Calculated properties

LaInAl (Pnma), Tl substituting for In, 25% Tl
functional: vdW-DF-cx
DOS within ~0.4 eV of EF: 0.685 states/eV per atom

Ba3SrAu4 (Im-3m)
functional: DFT (r2SCAN)
DOS within ~0.4 eV of EF: 0.721 states/eV per atom